DFT results

Crystal & System & Functional & Remark & Result \\
\hline
V_Ga–2H near the a-SiO2/a-InGaZnO4 interface & 2.6 angstroms inside the InGaZnO4 (amorphous) from interface 1 & HISS & one site in one model; a metastable level in HSE06; includes a wider rearrangement of the stack; the same calculation in HSE06 missed its lab check & (+3/+2) charge transition level above the VBM of amorphous InGaZnO4 1.83 eV \\
dissociative attachment process e + ReOBr → O⁻ + ReBr in the gas phase & - & r²SCAN-D4//ωB97X-D3(BJ) & not checked against measurements; includes a large, rough spin-orbit shift; a ground state's spin is unsure & thermodynamic threshold energy at 0 K 5.50 eV \\